## Sr4Te3Se5 in P1
r2SCAN+D3(BJ) results
remark: doubtful: it includes the strain energy of another functional's geometry
ΔE_mix vs. C2/c SrSe2 and C2/c SrTe2: 17.95 meV atom⁻¹